DFT results

When interstitial boron in gallium nitride (q = +3, without phonon-carrier scattering, orientational average) is calculated with HSE06 (partly with r2SCAN force constants) + T-matrix and Boltzmann transport (remark: the same calculation in r2SCAN missed its lab check on dopants that give free carriers; the defect's scattering is probably a little low; rough, as it's largely extrapolated to long waves; from a small supercell, whose images affect the defect strongly), the κ<sub>L</sub> at 300 K with 1 × 10²¹ defects/cm³ is 22.9 W/(m·K).
We ran HSE06 (partly with r2SCAN force constants) + T-matrix and Boltzmann transport on interstitial lithium in indium arsenide (q = +1, without phonon-carrier scattering) (remark: the same calculation in r2SCAN missed its lab check on dopants that give free carriers; the defect's scattering is probably a little low) and found that its lattice thermal conductivity κ<sub>L</sub> (300 K, 1e17 defects/cm³) is 27.3 W/(m·K), its lattice thermal conductivity (LTC) with 1 × 10^18 defects/cm^3 at T = 300 K is 27.2 W/(m·K), its κ<sub>L</sub> at 300 K with 1 × 10¹⁹ defects/cm³ is 26.6 W/(m·K), its lattice contribution to the thermal conductivity at 300 K with 1 × 10²⁰ defects per cm³ is 22.6 W/(m·K) and its κ<sub>L</sub> at 300 K with 1 × 10²¹ defects/cm³ is 13.6 W/(m·K).
When V on Hf's site in monoclinic HfO2 [P21/c] (charge +1, no free-carrier scattering, 1e20 defects/cm³, averaged over directions) is calculated with r2SCAN + T-matrix and Boltzmann transport (remark: this method missed its lab check on dopants that give free carriers; the defect's scattering is probably a little low; the host's anharmonic force constants fit less well than usual), the lattice thermal conductivity κ<sub>L</sub> at 300 K including only the force-constant perturbation of the defect is 10.3 W/(m·K).
When bismuth on a lattice site in silicon ([defect] = 1×10²⁰ cm⁻³, q = +1, ignoring scattering from mobile carriers) is calculated with r2SCAN + T-matrix and Boltzmann transport (remark: this method missed its lab check on dopants that give free carriers), the lattice thermal conductivity at 300 K with a boundary scattering length of 20 nm is 13.7 W/(m·K), the lattice thermal conductivity at 300 K with a boundary scattering length of 100 nm is 26.4 W/(m·K) and the lattice thermal conductivity at 300 K with a boundary scattering length of 1000 nm is 37.6 W/(m·K).
We ran r2SCAN + T-matrix and Boltzmann transport on interstitial B in MgO [Fm-3m] (charge +3, no free-carrier scattering) (remark: this method missed its lab check on dopants that give free carriers; the defect's scattering is probably a little low) and found that its lattice thermal conductivity κ<sub>L</sub> (300 K, 1e17 defects/cm³) is 53.7 W/(m·K), its lattice thermal conductivity (LTC) with 1 × 10^18 defects/cm^3 at T = 300 K is 53.4 W/(m·K), its κ<sub>L</sub> at 300 K with 1 × 10¹⁹ defects/cm³ is 50.5 W/(m·K), its lattice contribution to the thermal conductivity at 300 K with 1 × 10²⁰ defects per cm³ is 35.6 W/(m·K) and its κ<sub>L</sub> at 300 K with 1 × 10²¹ defects/cm³ is 16.1 W/(m·K).
When interstitial arsenic in c-boron phosphide (q = -1, without phonon-carrier scattering) is calculated with HSE06 (partly with r2SCAN force constants) + T-matrix and Boltzmann transport (remark: the same calculation in r2SCAN missed its lab check on dopants that give free carriers; rough, as it's largely extrapolated to long waves; from a small supercell, whose images affect the defect strongly), the κ<sub>L</sub> at 300 K with 1 × 10²¹ defects/cm³ is 45.9 W/(m·K).
When a gold atom occupying an indium lattice site in bixbyite indium oxide [Ia-3] (+2 charge state on the S<sub>6</sub> indium site, excluding phonon scattering by free carriers) is calculated with HSE06 (partly with r2SCAN force constants) + T-matrix and Boltzmann transport (remark: the same calculation in r2SCAN missed its lab check on dopants that give free carriers; the defect's scattering is probably a little low), the lattice thermal conductivity κ<sub>L</sub> (300 K, 1e17 defects/cm³) is 12.8 W/(m·K), the lattice thermal conductivity (LTC) with 1 × 10^18 defects/cm^3 at T = 300 K is 12.7 W/(m·K), the κ<sub>L</sub> at 300 K with 1 × 10¹⁹ defects/cm³ is 12.6 W/(m·K), the lattice contribution to the thermal conductivity at 300 K with 1 × 10²⁰ defects per cm³ is 11.7 W/(m·K) and the κ<sub>L</sub> at 300 K with 1 × 10²¹ defects/cm³ is 7.84 W/(m·K).
When Sb on As's site in zinc-blende AlAs [F-43m] (neutral) is calculated with HSE06 (partly with r2SCAN force constants) + T-matrix and Boltzmann transport (remark: the same calculation in r2SCAN missed its lab check), the lattice thermal conductivity κ<sub>L</sub> (300 K, 1e17 defects/cm³) is 99.9 W/(m·K), the lattice thermal conductivity (LTC) with 1 × 10^18 defects/cm^3 at T = 300 K is 98.5 W/(m·K), the κ<sub>L</sub> at 300 K with 1 × 10¹⁹ defects/cm³ is 87.5 W/(m·K), the lattice contribution to the thermal conductivity at 300 K with 1 × 10²⁰ defects per cm³ is 51.9 W/(m·K) and the κ<sub>L</sub> at 300 K with 1 × 10²¹ defects/cm³ is 21.2 W/(m·K).
We ran r2SCAN + T-matrix and Boltzmann transport on an arsenic atom occupying a gallium lattice site in indium gallium zinc oxide [R3m] (ordered structure, charge state +2, phonon-carrier scattering neglected, directionally averaged) (remark: this method missed its lab check on dopants that give free carriers; the defect's scattering is probably a little low; the real, disordered material conducts heat much less well) and found that its lattice thermal conductivity κ<sub>L</sub> (300 K, 1e17 defects/cm³) is 24.8 W/(m·K), its lattice thermal conductivity (LTC) with 1 × 10^18 defects/cm^3 at T = 300 K is 24.7 W/(m·K), its κ<sub>L</sub> at 300 K with 1 × 10¹⁹ defects/cm³ is 24.5 W/(m·K), its lattice contribution to the thermal conductivity at 300 K with 1 × 10²⁰ defects per cm³ is 22.4 W/(m·K) and its κ<sub>L</sub> at 300 K with 1 × 10²¹ defects/cm³ is 15.5 W/(m·K).
We ran PBEsol (partly with r2SCAN force constants) + T-matrix and Boltzmann transport on a niobium atom occupying a carbon lattice site in 3C-silicon carbide (charge state +1, off-center Nb, free-carrier scattering neglected) (remark: the same calculation in r2SCAN missed its lab check on dopants that give free carriers; the defect's scattering is probably a little low; may not be converged in the phonon mesh; rough, as it's largely extrapolated to long waves; from a small supercell, whose images affect the defect strongly) and found that its κ<sub>L</sub> at 300 K with 1 × 10²¹ defects/cm³ is 50.4 W/(m·K).
We ran PBEsol (partly with r2SCAN force constants) + T-matrix and Boltzmann transport on interstitial copper in zinc-blende Ge<sub>0.5</sub>Si<sub>0.5</sub> (ordered structure, +1 charge state, defect concentration 1×10²⁰ cm⁻³, electron-phonon scattering neglected) (remark: the same calculation in r2SCAN missed its lab check on dopants that give free carriers; the real, disordered material conducts heat much less well) and found that its lattice thermal conductivity at 300 K with a boundary scattering length of 20 nm is 7.46 W/(m·K), its lattice thermal conductivity at 300 K with a boundary scattering length of 100 nm is 15.0 W/(m·K) and its lattice thermal conductivity at 300 K with a boundary scattering length of 1000 nm is 24.8 W/(m·K).
We ran HSE06 (partly with r2SCAN force constants) + T-matrix and Boltzmann transport on a zinc atom occupying a gallium lattice site in gallium antimonide ([defect] = 1×10²⁰ cm⁻³, q = -1, ignoring scattering from mobile carriers) (remark: the same calculation in r2SCAN missed its lab check on dopants that give free carriers; the defect's scattering is probably a little low) and found that its lattice thermal conductivity κ<sub>L</sub> at 300 K including only the force-constant perturbation of the defect is 35.7 W/(m·K).
We ran PBEsol (partly with r2SCAN force constants) + T-matrix and Boltzmann transport on an iron atom occupying a gallium lattice site in alpha-gallium oxide (charge state 0, 5 unpaired spins, isotropic average) (remark: the same calculation in r2SCAN missed its lab check; leaves out scattering by the defect's spin or reorientation) and found that its lattice thermal conductivity κ<sub>L</sub> (300 K, 1e17 defects/cm³) is 15.3 W/(m·K), its lattice thermal conductivity (LTC) with 1 × 10^18 defects/cm^3 at T = 300 K is 15.3 W/(m·K), its κ<sub>L</sub> at 300 K with 1 × 10¹⁹ defects/cm³ is 15.2 W/(m·K), its lattice contribution to the thermal conductivity at 300 K with 1 × 10²⁰ defects per cm³ is 15.2 W/(m·K) and its κ<sub>L</sub> at 300 K with 1 × 10²¹ defects/cm³ is 14.5 W/(m·K).
We ran r2SCAN + T-matrix and Boltzmann transport on interstitial hydrogen in c-boron arsenide ([defect] = 1×10²⁰ cm⁻³, q = -1, ignoring scattering from mobile carriers) (remark: this method missed its lab check on dopants that give free carriers) and found that its lattice thermal conductivity at 300 K with a boundary scattering length of 20 nm is 20.3 W/(m·K), its lattice thermal conductivity at 300 K with a boundary scattering length of 100 nm is 58.5 W/(m·K) and its lattice thermal conductivity at 300 K with a boundary scattering length of 1000 nm is 121 W/(m·K).
When a vacant N lattice site in beta-silicon nitride [P6<sub>3</sub>/m] (defect conc. 1E20/cm3, N site (Wyckoff 6h), net charge +1, excl. carrier scattering of phonons) is calculated with PBEsol (partly with r2SCAN force constants) + T-matrix and Boltzmann transport (remark: the same calculation in r2SCAN missed its lab check on dopants that give free carriers; the defect's scattering is probably a little low; this method makes the pure crystal's conductivity far too high; a lower structure may have been missed; this charge state may not be the stable one), the in-plane (⊥ c) lattice thermal conductivity at 300 K is 54.6 W/(m·K) and the lattice contribution to the thermal conductivity in the c direction at 300 K is 100 W/(m·K).
We ran PBEsol (partly with r2SCAN force constants) + T-matrix and Boltzmann transport on a vacant Sn lattice site in rutile tin dioxide [P4<sub>2</sub>/mnm] (q = -4, without phonon-carrier scattering, orientational average) (remark: the same calculation in r2SCAN missed its lab check on dopants that give free carriers; the defect's scattering is probably a little low; the change in the bonds probably reaches beyond the atoms calculated; a lower structure may have been missed; this charge state may not be the stable one) and found that its lattice thermal conductivity κ<sub>L</sub> (300 K, 1e17 defects/cm³) is 38.3 W/(m·K), its lattice thermal conductivity (LTC) with 1 × 10^18 defects/cm^3 at T = 300 K is 37.8 W/(m·K), its κ<sub>L</sub> at 300 K with 1 × 10¹⁹ defects/cm³ is 34.0 W/(m·K), its lattice contribution to the thermal conductivity at 300 K with 1 × 10²⁰ defects per cm³ is 20.0 W/(m·K) and its κ<sub>L</sub> at 300 K with 1 × 10²¹ defects/cm³ is 7.12 W/(m·K).
We ran PBEsol (partly with r2SCAN force constants) + T-matrix and Boltzmann transport on Se on N's site in wurtzite AlN [P63mc] (charge -1, no free-carrier scattering, 1e20 defects/cm³, averaged over directions) (remark: the same calculation in r2SCAN missed its lab check on dopants that give free carriers; the defect's scattering is probably a little low) and found that its lattice thermal conductivity at 300 K with a boundary scattering length of 20 nm is 23.4 W/(m·K), its lattice thermal conductivity at 300 K with a boundary scattering length of 100 nm is 42.0 W/(m·K) and its lattice thermal conductivity at 300 K with a boundary scattering length of 1000 nm is 63.6 W/(m·K).
When interstitial Si in zinc-blende GaAs [F-43m] (charge +2, no free-carrier scattering, 1e20 defects/cm³) is calculated with HSE06 (partly with r2SCAN force constants) + T-matrix and Boltzmann transport (remark: the same calculation in r2SCAN missed its lab check on dopants that give free carriers; the defect's scattering is probably a little low; from a small supercell, whose images affect the defect strongly), the lattice thermal conductivity at 300 K with a boundary scattering length of 20 nm is 5.29 W/(m·K), the lattice thermal conductivity at 300 K with a boundary scattering length of 100 nm is 10.3 W/(m·K) and the lattice thermal conductivity at 300 K with a boundary scattering length of 1000 nm is 19.6 W/(m·K).
We ran PBEsol (partly with r2SCAN force constants) + T-matrix and Boltzmann transport on a gallium atom occupying a boron lattice site in cubic boron nitride (with 1 × 10²⁰ cm⁻³ of charge-neutral defects) (remark: the same calculation in r2SCAN missed its lab check) and found that its lattice thermal conductivity at 300 K with a boundary scattering length of 20 nm is 58.3 W/(m·K), its lattice thermal conductivity at 300 K with a boundary scattering length of 100 nm is 142 W/(m·K) and its lattice thermal conductivity at 300 K with a boundary scattering length of 1000 nm is 240 W/(m·K).
We ran r2SCAN + T-matrix and Boltzmann transport on O on P's site in zinc-blende GaP [F-43m] (charge +1, no free-carrier scattering, 1e20 defects/cm³) (remark: this method missed its lab check on dopants that give free carriers; the defect's scattering is probably a little low) and found that its lattice thermal conductivity at 300 K with a boundary scattering length of 20 nm is 6.42 W/(m·K), its lattice thermal conductivity at 300 K with a boundary scattering length of 100 nm is 13.2 W/(m·K) and its lattice thermal conductivity at 300 K with a boundary scattering length of 1000 nm is 21.2 W/(m·K).
We ran PBEsol (partly with r2SCAN force constants) + T-matrix and Boltzmann transport on a vacant O lattice site in alpha-beryllium oxide (direction-averaged, q = +2, n<sub>def</sub> = 1e20 cm⁻³, carrier-phonon scattering not included) (remark: the same calculation in r2SCAN missed its lab check on dopants that give free carriers; the defect's scattering is probably a little low; a lower structure may have been missed; this charge state may not be the stable one) and found that its lattice thermal conductivity at 300 K with a boundary scattering length of 20 nm is 39.7 W/(m·K), its lattice thermal conductivity at 300 K with a boundary scattering length of 100 nm is 79.8 W/(m·K) and its lattice thermal conductivity at 300 K with a boundary scattering length of 1000 nm is 127 W/(m·K).
We ran r2SCAN + T-matrix and Boltzmann transport on interstitial copper in zinc-blende aluminum phosphide (q = +1, without phonon-carrier scattering) (remark: this method missed its lab check on dopants that give free carriers; the defect's scattering is probably a little low) and found that its lattice thermal conductivity κ<sub>L</sub> (300 K, 1e17 defects/cm³) is 105 W/(m·K), its lattice thermal conductivity (LTC) with 1 × 10^18 defects/cm^3 at T = 300 K is 101 W/(m·K), its κ<sub>L</sub> at 300 K with 1 × 10¹⁹ defects/cm³ is 85.0 W/(m·K), its lattice contribution to the thermal conductivity at 300 K with 1 × 10²⁰ defects per cm³ is 48.1 W/(m·K) and its κ<sub>L</sub> at 300 K with 1 × 10²¹ defects/cm³ is 17.8 W/(m·K).
When a ruthenium atom occupying an indium lattice site in indium phosphide (q = +1, without phonon-carrier scattering) is calculated with r2SCAN + T-matrix and Boltzmann transport (remark: this method missed its lab check on dopants that give free carriers; the defect's scattering is probably a little low), the lattice thermal conductivity κ<sub>L</sub> (300 K, 1e17 defects/cm³) is 64.1 W/(m·K), the lattice thermal conductivity (LTC) with 1 × 10^18 defects/cm^3 at T = 300 K is 63.2 W/(m·K), the κ<sub>L</sub> at 300 K with 1 × 10¹⁹ defects/cm³ is 56.4 W/(m·K), the lattice contribution to the thermal conductivity at 300 K with 1 × 10²⁰ defects per cm³ is 34.3 W/(m·K) and the κ<sub>L</sub> at 300 K with 1 × 10²¹ defects/cm³ is 16.0 W/(m·K).
When a calcium atom occupying a zinc lattice site in zinc oxide (with 1 × 10²⁰ cm⁻³ of charge-neutral defects) is calculated with r2SCAN + T-matrix and Boltzmann transport (remark: this method missed its lab check), the in-plane (⊥ c) lattice thermal conductivity at 300 K is 37.6 W/(m·K) and the lattice contribution to the thermal conductivity in the c direction at 300 K is 37.9 W/(m·K).
When F on C's site in C [Fd-3m] (charge -1, 2 unpaired electrons, no free-carrier scattering) is calculated with r2SCAN + T-matrix and Boltzmann transport (remark: this method missed its lab check on dopants that give free carriers; leaves out scattering by the defect's spin or reorientation), the lattice thermal conductivity κ<sub>L</sub> (300 K, 1e17 defects/cm³) is 2320 W/(m·K), the lattice thermal conductivity (LTC) with 1 × 10^18 defects/cm^3 at T = 300 K is 2200 W/(m·K), the κ<sub>L</sub> at 300 K with 1 × 10¹⁹ defects/cm³ is 1540 W/(m·K), the lattice contribution to the thermal conductivity at 300 K with 1 × 10²⁰ defects per cm³ is 602 W/(m·K) and the κ<sub>L</sub> at 300 K with 1 × 10²¹ defects/cm³ is 208 W/(m·K).
When an arsenic atom occupying an aluminum lattice site in α-alumina [R-3c] ([defect] = 1×10²⁰ cm⁻³, q = +2, ignoring scattering from mobile carriers) is calculated with HSE06 (partly with r2SCAN force constants) + T-matrix and Boltzmann transport (remark: the same calculation in r2SCAN missed its lab check on dopants that give free carriers; the defect's scattering is probably a little low), the in-plane (⊥ c) lattice thermal conductivity at 300 K is 30.8 W/(m·K) and the lattice contribution to the thermal conductivity in the c direction at 300 K is 32.0 W/(m·K).